When a Sn(100)/TlSbTe₂(011̄2) junction is calculated with r²SCAN+rVV10 (remark: this method failed a lab check: work of separation), the W_sep is 0.491 J m⁻².
When Fm-3m Al(111) on Fm-3m Ag(111) is calculated with r²SCAN+rVV10, the W_sep is 1.98 J m⁻², the minimum interfacial distance is 2.59 angstrom and the contact potential difference is -0.459 eV.
When the CuZn(110)/N-terminated Ta₂N(112̄1) interface is calculated with r²SCAN+rVV10, the W_sep is 2.03 J m⁻², the metal–substrate work of adhesion W_a (not exceeding 2σ_metal) is 2.03 J m⁻², the wetting angle θ is 75.0 deg and the interlayer distance at the interface is 1.49 angstrom.
We ran r²SCAN+rVV10 on a KI(110)/ZnWO₄(010) junction and found that its W_sep is 0.403 J m⁻², its minimum interfacial distance is 2.81 angstrom and its interface dipole is -0.924 eV.
When a Ta₄AlC₃(0001)/Lu₂Si₂O₇(110) junction is calculated with r²SCAN+rVV10 (remark: this method failed a lab check: work of separation), the W_sep is 1.62 J m⁻².
We ran r²SCAN+rVV10 on a Mg₄Nb₂O₉(0001)/K₂Pt(111) junction and found that its W_sep is 1.28 J m⁻², its minimum interfacial distance is 2.63 angstrom and its interface dipole is 1.95 eV.
When a GeSe(100)/CdZnTe₂(100) [zincblende (110)] junction, coincidence cell 2 is calculated with r²SCAN+rVV10, the W_sep is 0.272 J m⁻², the minimum interfacial distance is 3.25 angstrom and the interface dipole is 0.136 eV.
We ran r²SCAN+rVV10 on I4/mmm SrO2(001) on F-43m BN(110) and found that its W_sep is 0.408 J m⁻², its minimum interfacial distance is 2.58 angstrom and its interface dipole is -0.109 eV.
When a MgF₂(100)/AgScO₂(011̄2) junction is calculated with r²SCAN+rVV10, the W_sep is 0.597 J m⁻², the minimum interfacial distance is 2.00 angstrom and the interface dipole is 0.885 eV.
When Fd-3m HfMo2(110) on Pbcn BiVO4(010) is calculated with r²SCAN+rVV10 (remark: this method failed a lab check: work of separation), the W_sep is 2.90 J m⁻².
We ran r²SCAN+rVV10 on a HoRh(111)/Ge₂As₂Te₅(0001) junction (remark: this method failed a lab check: work of separation) and found that its W_sep is 2.00 J m⁻².
We ran r²SCAN+rVV10 on a ZrB₁₂(111)/Ti₂AlC(0001) junction and found that its W_sep is 8.38 J m⁻², its minimum interfacial distance is 2.38 angstrom and its contact potential difference is 1.30 eV.
We ran r²SCAN+rVV10 on a BaB₂Se₆(001)/Cu₃TaTe₄(100) junction and found that its W_sep is 0.435 J m⁻², its minimum interfacial distance is 2.31 angstrom and its interface dipole is 0.00529 eV.
We ran r²SCAN+rVV10 on Pmmn Cu3Al(001) on P6/mmm LaGa2(0001) and found that its W_sep is 2.51 J m⁻², its minimum interfacial distance is 2.43 angstrom and its contact potential difference is 0.479 eV.
We ran r²SCAN+rVV10 on a Bi₂TeO₆(010)/BeSe(110) junction and found that its W_sep is 1.28 J m⁻², its minimum interfacial distance is 1.52 angstrom and its interface dipole is -1.04 eV.
We ran r²SCAN+rVV10 on a LaCu₂(101̄0)/tetragonal BaTiO₃(210) junction, coincidence cell 2 (remark: this method failed a lab check: work of separation) and found that its W_sep is 1.98 J m⁻².
We ran r²SCAN+rVV10 on a NaInSe₂(011̄2)/Ge(111) junction, coincidence cell 3 and found that its W_sep is 1.07 J m⁻², its minimum interfacial distance is 2.45 angstrom and its interface dipole is -0.423 eV.
We ran r²SCAN+rVV10 on R-3m Ba2PCl(01-12) on R-3c Al2O3(0001), fit 3 and found that its W_sep is 1.52 J m⁻², its minimum interfacial distance is 2.38 angstrom and its interface dipole is -1.35 eV.
We ran r²SCAN+rVV10 on a ScSi(111)/Ti₂AlC(0001) junction and found that its W_sep is 3.46 J m⁻², its minimum interfacial distance is 2.56 angstrom and its contact potential difference is -0.703 eV.
We ran r²SCAN+rVV10 on F-43m LiZnN(100) on P63mc CdS(11-20) and found that its W_sep is 0.865 J m⁻², its minimum interfacial distance is 2.14 angstrom and its interface dipole is -1.23 eV.
We ran r²SCAN+rVV10 on a PtCoO₂(0001)/PrSF(001) junction (remark: this method failed a lab check: work of separation) and found that its W_sep is 2.92 J m⁻².
We ran r²SCAN+rVV10 on a Bi₃Se₄(0001)/AgGaTe₂(101) junction (remark: this method failed a lab check: work of separation) and found that its W_sep is 0.226 J m⁻².
When a HfC(100)/ZrC(100) junction is calculated with r²SCAN+rVV10, the W_sep is 4.18 J m⁻², the minimum interfacial distance is 2.32 angstrom and the contact potential difference is 0.164 eV.
When an InTe(111)/WN(0001) junction is calculated with r²SCAN+rVV10, the W_sep is 2.31 J m⁻², the minimum interfacial distance is 2.62 angstrom and the contact potential difference is -0.293 eV.